DFT results

We ran rev-vdW-DF2 on PtTa2S6 (space group C2/m) and found that its volume is 19 Å³/atom.
We ran r2SCAN+D3(BJ) on a 2D sheet of MoVTe4 (space group Cm) (1 layer) and found that its energy of formation is -0.2 eV/atom.
We ran r2SCAN+D3(BJ)-ATM on the point defect V_Se (q = 0) (site 3 of 3) in PdSe6Br2 (space group P-1) (27-atom cell) and found that its computed widest gap near the Fermi level is 0.834 eV and its computed gap between filled and empty levels is 0.834 eV.
When the point defect Sb_P (q = 0) (site 3 of 4) in In8P4As3Sb (space group P3m1) (48-atom cell, from the pure elements) is calculated with r2SCAN+D4 (remark: doubtful: it includes the strain energy of another functional's geometry), the defect formation energy is 0.3 eV.